rev-vdW-DF2 predicts that a neutral Ge antisite on the Rh site (Ge_Rh) in SrRhIrGe2 (I-4m2) (25 atoms/cell) has a density of states within about 0.4 eV of the Fermi level of 0.384 states/eV per atom.
r²SCAN gives H substituting for O (3-fold site) in LuSeO3F (P21/m) (1 in 12) (remark: doubtful: differences from other cells or methods may come from unequal k-meshes, smearings or other settings) a largest spin moment on one atom of 0.178 μB.